Computed values

## orthorhombic Al2AuSc (Cmcm), (010) face
r2SCAN+rVV10 results
surface energy: 1.58 J/m2

## orthorhombic ZnCaO2 (Pnma), (001) face
DFT-r2SCAN results
surface energy: 1.37 J/m2

## orthorhombic AlZnTa (Amm2), (011) face
DFT-r2SCAN results
surface energy: 2.18 J/m2

## rhombohedral MnMgF6 (R-3), (01-12) face
r2SCAN+U results
surface energy: 0.43 J/m2

## Sc4As3S (Cmmm), (201) surface
DFT-r2SCAN results
surface energy: 0.68 J/m2

## Co5Os11 (P4/mmm), (201) surface
DFT-r2SCAN results
surface energy: 2.92 J/m2

## monoclinic Ga24Ge5O48C (P2/m), (100) face
DFT-r2SCAN results
surface energy: 1.21 J/m2

## orthorhombic Ga15AuIr24La8 (Cmm2), (110) face
DFT-r2SCAN results
surface energy: 1.57 J/m2

## double perovskite NbAlCa2O6, (11-3) face
DFT-r2SCAN results
surface energy: 1.51 J/m2

## half-Heusler lithium zinc antimonide, (211) face
DFT-r2SCAN results
surface energy: 0.55 J/m2

## eta-TiNi3 (P63/mmc), (20-21) surface, no spin
DFT-r2SCAN results
surface energy: 2.71 J/m2

## Sc2SbTe (P63/mmc), (10-11) surface
r2SCAN+rVV10 results
surface energy: 0.99 J/m2